Calculated properties

Ta6NbPd intermetallic [Cmmm]
functional: r2SCAN
Fermi-level density of states: 0.82 per eV per atom

CePdSn intermetallic [P-62m]
functional: r2SCAN
Fermi-level density of states: 0.31 per eV per atom

V3Fe2Pt3 [Immm]
functional: r2SCAN
Fermi-level density of states: 0.66 per eV per atom

YSc2Mg2 intermetallic [Cmcm]
functional: r2SCAN
Fermi-level density of states: 0.98 per eV per atom

potassium platinum neptunium oxide (K2PtNpO6) [I4/mmm]
functional: r2SCAN
Fermi-level density of states: 0.41 per eV per atom

Sc4Pt3Zn intermetallic [R-3m]
functional: r2SCAN
Fermi-level density of states: 0.60 per eV per atom

Pd12Cu3Ga intermetallic [P4/mmm]
functional: r2SCAN
Fermi-level density of states: 1.02 per eV per atom

Sc6Mg5Sn [Cmmm]
functional: r2SCAN
Fermi-level density of states: 0.73 per eV per atom

CaRuIn5 intermetallic [P4/mmm]
functional: r2SCAN
Fermi-level density of states: 0.46 per eV per atom

K4Cu3Br10 [I4/mmm]
functional: r2SCAN+U+rVV10
Fermi-level density of states: 0.30 per eV per atom

barium silver germanide (Ba3Ag4Ge2) [C2/m]
functional: r2SCAN
Fermi-level density of states: 0.49 per eV per atom

Y2Au3Zn4Ga intermetallic [P-4m2]
functional: r2SCAN
Fermi-level density of states: 0.44 per eV per atom

copper nickel indium sulfide (Cu2NiInS4) [I-42m]
functional: r2SCAN
Fermi-level density of states: 0.24 per eV per atom

calcium palladium zinc antimonide (Ca2Pd4ZnSb3) [P-4m2]
functional: r2SCAN
Fermi-level density of states: 0.41 per eV per atom

Ba2Pt4AgBi3 [P-4m2]
functional: r2SCAN+rVV10
Fermi-level density of states: 0.45 per eV per atom

lanthanum nickel rhodium phosphide (LaNiRhP2) [P4/nmm]
functional: r2SCAN
Fermi-level density of states: 0.29 per eV per atom

La2Pt4Al5 intermetallic [Fmmm]
functional: r2SCAN
Fermi-level density of states: 0.34 per eV per atom

Sr2CoAsN [P4/mmm]
functional: r2SCAN
Fermi-level density of states: 0.63 per eV per atom

lanthanum scandium platinum silicide (La2ScPt4Si3) [P-4m2]
functional: r2SCAN
Fermi-level density of states: 0.73 per eV per atom

palladium ditelluride (PdTe2) [Cmce]
functional: r2SCAN+rVV10
Fermi-level density of states: 0.45 per eV per atom

PrRh2B2C [I4/mmm]
functional: r2SCAN
Fermi-level density of states: 0.31 per eV per atom

Hf5Ge3N [P6_3/mcm]
functional: r2SCAN
Fermi-level density of states: 0.32 per eV per atom

tantalum nickel silicide (TaNi9Si2) [P4/mmm]
functional: r2SCAN
Fermi-level density of states: 0.30 per eV per atom

Y3MgNi2 intermetallic [P4/mmm]
functional: r2SCAN
Fermi-level density of states: 0.76 per eV per atom